Calculated properties

Within HSE06 on r2SCAN geometries, Mo-substituted cubic SrTiO₃ (Pm-3m) ([Mo] = 2.1×10²¹ cm⁻³, 12.5% of Ti sites) (periodic dopants in charge state q = 0, undoped lattice parameters from r2SCAN, w/o SOC) (remark: not checked against measurements; its carriers are neither clearly free nor bound) is found to have a calculated mean energy of the lowest majority-channel Mo d in-gap level relative to the valence band top of 2.56 eV, a calculated bottom of the lowest majority-spin Mo d level in the gap (above the valence band edge) of 2.39 eV, a calculated upper edge of the lowest majority-spin Mo d gap state, relative to the VBM of 2.83 eV, an occupancy of the lowest-lying majority-spin Mo d gap state of 98 % and a share on Mo of the lowest majority-spin Mo d level in the gap of 64 %.